{"formula": "Ta2NbRe2", "sg": "I4/mmm", "case": "(105) surface", "xc": "r²SCAN", "work function [eV]": 4.7}